In3ScO6 [R32] by GGA-PBE -> energy relative to the R3 ordering -0.583 meV atom⁻¹